First-principles data

Fe-Pt-Ni compound FePt₂Ni (space group I4̄m2)
functional: PET-OMat-S (machine-learned potential)
remark: without LO-TO splitting
maximum zone-center phonon frequency (no LO-TO splitting): 213 cm-1